First-principles data

With RPBE, we obtain for diffusion of the pair of substitutional Mg and a vacancy on Al sites along the (112)[1-10] symmetric tilt grain boundary in θ-CuAl2 (remark: not checked against measurements; the defect's lowest form includes an antisite, and might come apart) a segregation energy from the same defect in bulk CuAl2 (negative if bound) of -0.76 eV.